Calculated properties

crystal	symmetry	functional	formation enthalpy [eV/atom]
Mg$_5$S$_3$Se$_2$	R3m	DFT-LDA	-1.42